{"formula": "YNi4Ge2", "sg": "P42/mnm", "xc": "r2SCAN", "absorption cross section per particle volume (C_abs/V) for a small sphere immersed in water, 400 to 700 nm [μm²/μm³]": 22, "absorption cross section per particle volume (C_abs/V) for a small sphere immersed in water, 700 to 1350 nm [μm²/μm³]": 5.0}